{"compound": "Ti3CuO", "space_group": "Cmcm", "method": "DFT (r2SCAN)", "crystal density [g/cc]": 5.71, "decomposition energy (negative if stable) [meV/atom]": 25, "cohesive energy Ec [eV atom⁻¹]": 5.41, "DOS(EF) [per eV per atom]": 0.74}